Calculated properties

Within B3LYP-D4/C-PCM with no outer waters, the [WO₂Cl₂(OH)(H₂O)]⁻ anion in water (dist. oct., spin mult. 1) is found to have a d_min(W–Cl) of 2.417 Å, a maximum bond length r_max(W–Cl) of 2.585 Å, a shortest bond length from W to oxo of 1.731 Å, a longest bond length from W to oxo of 1.736 Å, a r(W-OH) of 1.939 Å and a r(W–O_water) of 2.401 Å.